compound; space group; system; theory; net spin on the atom (in its Voronoi cell) [electrons]
monoclinic hafnium oxide; P21/c, #14; H_i-Ta_Hf associate, charge -1, spin 1/2, about C1 symmetry, nucleus: Hf with 7 O at 2.07 to 2.25 Å, 3.49 Å from the atom with the most spin; DD-PBE0 on HSE06 geometries; 0.007